First-principles data

When the aqueous oxidation of the Si-Si bond of SiH(OSiH3)2-SiH3 (a cluster model of silicon's native oxide) by H2O2 with F⁻ (multi-step oxidation pathway, 3 extra explicit waters, 1 mol L⁻¹ pre-associated etchant) is calculated with B3LYP-D4/C-PCM (remark: this method missed its lab check), the free energy rise between the two structures that determine the ωB97M-V barrier (25 °C) is 68.3 kJ/mol.
We ran B3LYP-D4/C-PCM on the aqueous cleavage of the Ge-Si bond of GeH2(SiH3)-SiH3 (a cluster model of SiGe) by water (4 further explicit waters, in pure water, direct path with no adduct) (remark: this method missed its lab check; a structure keeps a stray imaginary mode; ωB97M-V's barriers for Ge and SiGe are far above those from measured etch rates) and found that its free energy rise between the two structures that determine the ωB97M-V barrier (25 °C) is 207.7 kJ/mol.
When the aqueous cleavage of the Ga-As bond of Ga(OH)2(H2O)-AsH2 (a cluster model of GaAs) by HF (no further explicit waters, etchant at 1 mol/L, a path on which the metal first binds the new group) is calculated with B3LYP-D4/C-PCM (remark: this method missed its lab check; the metal has fewer neighbors than in many solids, so may react far more easily than its film; the metal may hold too few waters; ωB97M-V's barriers on metals are below measured ones), the free energy rise between the two structures that determine the ωB97M-V barrier (25 °C) is 81.0 kJ/mol.
When the aqueous cleavage of the Si-O bond of SiF3-OHf(OH)3 (a cluster model of a silicate of Hf) by acid hydrolysis with H3O⁺ (3 further explicit waters, etchant at 1 mol/L, associative path) is calculated with B3LYP-D4/C-PCM (remark: this method missed its lab check; the metal has fewer neighbors than in many solids, so may react far more easily than its film; the metal may hold too few waters; forms with a further bridge, which can be much lower, were left out), the free energy rise between the two structures that determine the ωB97M-V barrier (25 °C) is 50.9 kJ/mol.
We ran B3LYP-D4/C-PCM on the Ge–H oxidation reaction between the germanium model cluster Ge(GeH3)3-H and H2SO5 in water (microsolvated by 3 additional waters, 1 M etchant with its components preassociated, oxidation in a single step) (remark: this method missed its lab check; B3LYP-D4 and ωB97M-V disagree, so the saddle may be misplaced; ωB97M-V's barriers for Ge and SiGe are far above those from measured etch rates) and found that its free energy rise between the two structures that determine the ωB97M-V barrier (25 °C) is 79.1 kJ/mol.
We ran B3LYP-D4/C-PCM on the aqueous oxidation of the Si-H bond of SiH2(SiH3)-H (a cluster model of silicon) by H2SO5 (3 further explicit waters, etchant at 1 mol/L, its parts already together, one-step oxidation) (remark: this method missed its lab check; B3LYP-D4 and ωB97M-V disagree, so the saddle may be misplaced) and found that its free energy rise between the two structures that determine the ωB97M-V barrier (25 °C) is 103.1 kJ/mol.
We ran B3LYP-D4/C-PCM on H3PO4-assisted aqueous Si–N bond hydrolysis at SiF2-NH in the cyclic silicon nitride cluster model SiF2NH(SiH2NH)3 (explicit solvation by 3 further H2O, 1 mol dm⁻³ etchant, by an associative mechanism) (remark: this method missed its lab check; ωB97M-V's Si-N barriers are far below those from measured etch rates) and found that its free energy rise between the two structures that determine the ωB97M-V barrier (25 °C) is 68.2 kJ/mol.
We ran B3LYP-D4/C-PCM on Si–H bond cleavage in SiF3-H via acid hydrolysis with H3O⁺ in water (explicit solvation by 3 further H2O, 1 mol dm⁻³ etchant, by an associative mechanism) (remark: this method missed its lab check; probably too high, as the hydronium must stay beside the bond) and found that its free energy rise between the two structures that determine the ωB97M-V barrier (25 °C) is 121.7 kJ/mol.